First-principles data

formula	symmetry	theory	EFG tensor eigenvalue V_zz for Mn [×10²¹ V/m²]	electric field gradient asymmetry η at the manganese nucleus	magnitude of C_Q(Mn) [MHz]	frequency of the uppermost Mn NQR line [MHz]
Hf3Mn4Si4	Immm	r²SCAN	-3.57	0.05	28.5	8.54